At the r2SCAN+DMFT at 600 K with no U on the anions level, vanadium antimonate (I4₁md, tetragonal) (double counting: following, bands: r2scan, kelvin: 600, wavelength: 633) shows a reflectance at 633 nm by DMFT of 15 %, an absorption coefficient at 633 nm by DMFT of 5.2 per μm, a photon energy at which an insulator's absorption reaches 5 per μm by DMFT of 1.3 eV and a solar absorptance of an insulator's 200 nm film by DMFT of 59 %.
At the r2SCAN+DMFT at 600 K with no U on the anions level, VPbO₃ (P4mm, tetragonal) (double counting: following, bands: r2scan, kelvin: 600, wavelength: 633) shows a reflectance at 633 nm by DMFT of 19 %, an absorption coefficient at 633 nm by DMFT of 3.3 per μm, a photon energy at which an insulator's absorption reaches 5 per μm by DMFT of 3.4 eV and a solar absorptance of an insulator's 200 nm film by DMFT of 40 %.
According to r2SCAN+DMFT at 600 K with no U on the anions, V₃TaO₆ (R3, rhombohedral) (double counting: following, bands: r2scan, kelvin: 600, wavelength: 633) (remark: with a gap that is probably too wide) has a reflectance at 633 nm by DMFT of 20 %, an absorption coefficient at 633 nm by DMFT of 8.9 per μm, a photon energy at which an insulator's absorption reaches 5 per μm by DMFT of 1.3 eV and a solar absorptance of a 200 nm film by DMFT of 70 %.
According to r2SCAN+DMFT at 600 K with no U on the anions, Rh₃CrCo₂S₈ (R3̄m, rhombohedral) (double counting: following, bands: r2scan, kelvin: 600, wavelength: 633) has a reflectance at 633 nm by DMFT of 37 %, an absorption coefficient at 633 nm by DMFT of 28.3 per μm, a photon energy at which an insulator's absorption reaches 5 per μm by DMFT of 0.8 eV and a solar absorptance of an insulator's 200 nm film by DMFT of 92 %.
At the r2SCAN+DMFT at 600 K with no U on the anions level, Ni5Mn3O12 (R-3) (double counting: following, bands: r2scan, kelvin: 600, wavelength: 633) shows a reflectance at 633 nm by DMFT of 25 %, an absorption coefficient at 633 nm by DMFT of 13.4 per μm, a photon energy at which an insulator's absorption reaches 5 per μm by DMFT of 0.8 eV and a solar absorptance of an insulator's 200 nm film by DMFT of 85 %.
According to r2SCAN+DMFT at 600 K with no U on the anions, VTiO₄ (C2/m, monoclinic) (double counting: following, bands: r2scan, kelvin: 600, wavelength: 633) has a reflectance at 633 nm by DMFT of 18 %, an absorption coefficient at 633 nm by DMFT of 5.0 per μm, a photon energy at which an insulator's absorption reaches 5 per μm by DMFT of 2.0 eV and a solar absorptance of an insulator's 200 nm film by DMFT of 56 %.
According to r2SCAN+DMFT at 600 K with no U on the anions, MoLaO₃ (Pnma, orthorhombic) (double counting: following, bands: r2scan, kelvin: 600, wavelength: 633) has a reflectance at 633 nm by DMFT of 19 %, an absorption coefficient at 633 nm by DMFT of 13.2 per μm, a photon energy at which an insulator's absorption reaches 5 per μm by DMFT of 1.0 eV and a solar absorptance of a 200 nm film by DMFT of 76 %.
According to r2SCAN+DMFT at 600 K with no U on the anions, monoclinic yttrium nickelate perovskite (double counting: following, bands: r2scan, kelvin: 600, wavelength: 633) has a reflectance at 633 nm by DMFT of 25 %, an absorption coefficient at 633 nm by DMFT of 22.1 per μm, a photon energy at which an insulator's absorption reaches 5 per μm by DMFT of 0.6 eV and a solar absorptance of a 200 nm film by DMFT of 96 %.
At the r2SCAN+DMFT at 600 K with no U on the anions level, Ni₃GeO₆ (R3, rhombohedral) (double counting: following, bands: r2scan, kelvin: 600, wavelength: 633) shows a reflectance at 633 nm by DMFT of 20 %, an absorption coefficient at 633 nm by DMFT of 12.2 per μm, a photon energy at which an insulator's absorption reaches 5 per μm by DMFT of 1.1 eV and a solar absorptance of a 200 nm film by DMFT of 79 %.
At the r2SCAN+DMFT at 600 K with no U on the anions level, CuCrS2 (P21/m) (double counting: following, bands: r2scan, kelvin: 600, wavelength: 633) shows a reflectance at 633 nm by DMFT of 38 %, an absorption coefficient at 633 nm by DMFT of 29.3 per μm, a photon energy at which an insulator's absorption reaches 5 per μm by DMFT of 1.0 eV and a solar absorptance of an insulator's 200 nm film by DMFT of 85 %.
At the r2SCAN+DMFT at 600 K with no U on the anions level, vanadium(II) oxide (Cmcm, orthorhombic) (double counting: following, bands: r2scan, kelvin: 600, wavelength: 633) shows a reflectance at 633 nm by DMFT of 26 %, an absorption coefficient at 633 nm by DMFT of 16.6 per μm, a photon energy at which an insulator's absorption reaches 5 per μm by DMFT of 1.0 eV and a solar absorptance of a 200 nm film by DMFT of 80 %.
At the r2SCAN+DMFT at 600 K with no U on the anions level, VTiPb₂O₆ (P4mm, tetragonal) (double counting: following, bands: r2scan, kelvin: 600, wavelength: 633) shows a reflectance at 633 nm by DMFT of 19 %, an absorption coefficient at 633 nm by DMFT of 3.5 per μm, a photon energy at which an insulator's absorption reaches 5 per μm by DMFT of 3.4 eV and a solar absorptance of an insulator's 200 nm film by DMFT of 30 %.